Calculated properties

[rev-vdW-DF2] the reaction Rh(C2H5)F5* → Rh(C2H4)F5* + H* on Rh(111) (remark: this method puts whole depositions too far uphill): energy of reaction with all species adsorbed separately = -0.32 eV
[HSE06-D3(BJ)//r2SCAN+rVV10] amorphous Si₃N₄ with 4.3 NH₂ and 4.3 NH per 100 Å² of surface, reaction N-H* + Hf(MeCp)2Me2 → N-Hf(MeCp)2Me* + CH4 (Hf(MeCp)2Me2 = dimethylbis(methylcyclopentadienyl)hafnium) at a full inhibitor layer of acetylacetone (enol) (bound by Hacac + NH2* → C5H7O2* + NH3; 3.4 per nm²), less one molecule per cell,, lateral cell area: 1.16 nm² (remark: not checked against measurements; a spectator ligand has slipped on or left its metal; its edge-sharing tetrahedra may be unusually reactive; one patch of a glass that a learned potential made; the slab has a lower form): reaction energy from the separated reactants to the adsorbed products = 1.22 eV
[r2SCAN+rVV10] bare Mo(110), reaction MoCl5 → MoCl4* + Cl* at a full inhibitor layer of hexafluoroacetylacetone (enol) (bound by Hhfac → C5HO2F6* + ½ H2; 2.6 per nm²), less one molecule per cell,, 1.54 nm² cell (remark: not checked against measurements; other bonds change too): reaction energy from the separated reactants to the adsorbed products = -5.68 eV
[optB88-vdW//r2SCAN+rVV10] clean (0001) facet of Ru, reaction HfCl4 → HfCl3* + Cl* at a full inhibitor layer of ethanol (bound by EtOH → C2H5O* + ½ H2; 5.7 per nm²), less one molecule per cell,, lateral cell area: 1.57 nm² (remark: not checked against measurements; the inhibitors move aside, over an unknown barrier): reaction energy from the separated reactants to the adsorbed products = -2.75 eV
[HSE06-D3(BJ)//r2SCAN+rVV10 with a CCSD(T) cluster correction] a-SiO₂ surface at a coverage of 4.1 Si-CH₃ nm⁻², etch step (*O)3Si(CH3) + HF(g) + NH3(g) → (*O)2SiF(CH3) + *OH + NH3(g) (HF breaking the Si-O back bond, with NH3 as the proton's relay), reacting Si initially has nearest neighbors O at 1.61, 1.64 and 1.66 Å and C at 1.84 Å and loses its bond to the one at 1.66 Å, 1.45 nm² cell (remark: not checked against measurements; may include the release of crowding strain; one patch of a glass that a learned potential made; one site of one small amorphous model): ΔE_rxn with reactants and products at infinite separation = -1.54 eV, energy of the adsorbed products relative to the separated reactants = -2.22 eV
[rev-vdW-DF2//r2SCAN+rVV10] clean (110) facet of W, reaction HfCp(NMe2)3 → C11H22HfN3* + H* (by C-H scission; HfCp(NMe2)3 = (cyclopentadienyl)tris(dimethylamido)hafnium) at a full inhibitor layer of butanal (bound by butanal → C4H7O* + ½ H2; 4.0 per nm²), less one molecule per cell,, lateral cell area: 1.48 nm² (remark: not checked against measurements; other bonds change too): reaction energy from the separated reactants to the adsorbed products = -1.68 eV
[RPBE//rev-vdW-DF2] elementary step Ir(C₂H₄)(CO)₃* + * → Ir(CO)₃* + C₂H₄* on Ir(111) (remark: this method puts whole depositions too far uphill; a ligand is bound by another atom than usual): energy of reaction with all species adsorbed separately = -0.28 eV
[r2SCAN+rVV10//rev-vdW-DF2] H loss from SiHF* to give SiF* and H* on the Si-terminated (101̄1) facet of hexagonal-phase MoSi₂ (remark: not checked against measurements): energy of reaction with all species adsorbed separately = -0.55 eV